Computed values

Crystal	Space group	Theory	Result
C7H9FO3	P212121, No. 19	r2SCAN with spin–orbit coupling	spin-orbit-induced spin splitting in the valence band 0.00 meV; conduction-band spin splitting Δ_c 0.00 meV
C14 Laves phase ScTc2	P63/mmc	r2SCAN	ρ × λ (worst axis) 10.3 ×10⁻¹⁶ Ω m²
RaHfTeO6	P-31c	r2SCAN	conduction-band density-of-states effective mass 0.63 mₑ; effective density of states in the conduction band at 300 K 1.2e+19 cm^-3; energy separation to the next conduction band 0.13 eV; effective mass of holes 2.2 mₑ; valence-band density-of-states effective mass 2.1 mₑ; N_v at 300 K 7.7e+19 cm^-3
La8CoRh2	C2/m, No. 12	r2SCAN	total magnetic moment per atom 0.1 Bohr magnetons per atom